Task: estimate the r2SCAN-D4//ωB97X-D3(BJ) result for the gas-phase ion-pair formation e⁻ + Ru(EtCp)Me(CO)2 → Ru(EtCp)(CO)2⁺ (rearranged) + CH3⁻ + e⁻ (remark: not checked against measurements).
Answer: thermodynamic threshold energy at 0 K 9.07 eV

Task: estimate the r2SCAN-D4//ωB97X-D3(BJ) result for the gas-phase dissociative ionization e⁻ + MoO2(OMe) → MoO(OMe)⁺ + O + 2 e⁻ (remark: not checked against measurements).
Answer: thermodynamic threshold energy at 0 K 14.29 eV